Zr<sub>7</sub>C<sub>4</sub>N<sub>2</sub>S<sub>2</sub> [P-3m1, no. 164] / r²SCAN / net magnetization 0.00 μ_B/atom
Ag<sub>14</sub>Pt<sub>8</sub>F [P3m1, no. 156] / r²SCAN / mean atomic volume 16.0 Å³ per atom
WCr<sub>2</sub>O<sub>6</sub> [P-31m, no. 162], (10-10) slab / r²SCAN / surface formation energy 1.73 J/m²
Sr2MgSb2 [Cmc21] / r²SCAN / net magnetization 0.00 μ_B/atom